DFT-r2SCAN run on Li₂WN₂ [P6₃/mmc, no. 194] finished: calculated band gap = 0.9 eV
DD-r2SCANH with spin-orbit coupling run on LuHfPO2 [P3m1] finished: calculated band gap = 1.7 eV
DFT-HSE06 run on BeB₂S₄ [I-4, no. 82] finished: calculated band gap = 3.3 eV
DFT-HSE06 run on Na₂SbAsSe₄ [C2, no. 5] finished: calculated band gap = 0.9 eV
DFT-HSE06 run on ErHPo [P-6m2, no. 187] (remark: 4f levels left out) finished: calculated band gap = 2.0 eV
PBE0 run on BeCl₂ [I-43m, no. 217] finished: calculated band gap = 8.7 eV
PBE0 run on Sr₈Zr₃TiGe₄O₂₄ [Pm-3m, no. 221] finished: calculated band gap = 5.6 eV
DFT-HSE06 run on V₄S₇ [P-3, no. 147] finished: calculated band gap = 0.7 eV
DFT-r2SCAN run on K₃V₅O₁₄ [P-1, no. 2] finished: calculated band gap = 2.6 eV
DFT-r2SCAN run on ordered Mg₀.₅Hg₀.₅Sb [P2₁/c, no. 14] finished: calculated band gap = 0.3 eV
HSE06+D3 run on BSF [P6₃mc, no. 186] finished: calculated band gap = 5.0 eV
DFT-HSE06 run on LiCu₃Ge₂O₆ [C2/m, no. 12] finished: calculated band gap = 2.5 eV
HSEsol run on AlSnPO6 [P312] finished: calculated band gap = 4.6 eV
DFT-HSE06 run on NaGa₃N₃H [P3m1, no. 156] finished: calculated band gap = 2.7 eV
HSE06+D3 run on GaSe [Pnnm, no. 58] finished: calculated band gap = 2.0 eV [measured: GaSe (phase not stated): band gap = 2.0 eV]
HSE06 with spin-orbit coupling run on CdZnGe₂As₄ [I-4, no. 82] finished: calculated band gap = 0.6 eV